First-principles data

HSE06 on r²SCAN geometries predicts that an In atom (neighbours O at 2.14, 2.16, 2.18, 2.19, 2.23 and 2.27 Å; nearest metal Zn at 3.08 Å; 6.01 Å from the defect) at an O vacancy (charge +1; the missing O was bonded to 2 In, 1 Ga and 1 Zn; nearest metals Zn at 2.2 Å, In at 2.3 Å, In at 2.3 Å, Ga at 2.5 Å and Zn at 3.3 Å) in InGaZnO4 in the amorphous state (remark: not checked against measurements; a learned potential made the glass; the structure isn't a minimum in HSE06; it may ionize in a larger cell; this method's Ga and In couplings were 30 to 70% too small in two measured radicals; the isotropic part lacks core polarization; this form is never the stable one in HSE06) has an isotropic ¹¹⁵In hyperfine coupling of 66.4 MHz, a principal ¹¹⁵In hyperfine value (smallest in size) of 65.2 MHz, a principal ¹¹⁵In hyperfine value (middle in size) of 65.3 MHz and a principal ¹¹⁵In hyperfine value (largest in size) of 68.6 MHz.